{"formula": "a 6-layer stack of MoS2 in AbA CaC AbA BcB CaC AbA stacking", "case": "sites lettered from the bottom, anions in capitals", "xc": "optB86b-vdW", "remark": "not checked against measurements; this method probably binds layers somewhat too strongly", "interlayer binding energy (per interface) [meV/Å²]": 25.23}
{"formula": "WSe₂ (N = 6) in the AbA–CaC–BcB–CaC–AbA–BcB stacking order", "case": "sites labeled bottom to top, uppercase for anions and lowercase for cations", "xc": "r2SCAN+rVV10", "remark": "not checked against measurements", "interlayer binding energy (per interface) [meV/Å²]": 21.92}